DFT results

Task: estimate the DFT (r2SCAN) result for BaAs2O6 (space group P-31m, No. 162).
Answer: V/N 13.6 Å³ per atom

Task: estimate the DFT (r2SCAN) result for Ni7PdAl2 (space group P4/m, No. 83).
Answer: V/N 11.4 Å³ per atom

Task: estimate the DFT (r2SCAN) result for NiBeP (space group F-43m, No. 216).
Answer: V/N 11.5 Å³ per atom

Q: What does DFT (r2SCAN) give for PdPtBi2 (space group Cmcm)?
A: The V/N is 22.0 Å³ per atom.